First-principles data

Q: What does PET-MAD-S 1.6 (machine-learned potential) give for WMo2N3 (P-3m1) (-1.6% biaxial strain in the (0001) plane)?
A: The average volume per atom is 10 Å3/atom.